monoclinic LaBi(BO3)2 (space group Pc)
functional: DFT (PBE)
calculated band gap: 3.52 eV